DFT results

compound; space group; system; method; remark; net moment [μB/atom]
CoBa₂B₂O₆; C2/m, #12; -; PBEsol+U; not the ground state; 0.27
pseudobrookite-type iron dititanate(001) surface; -; slab thickness = 15.0 Å; PBEsol; -; 0.50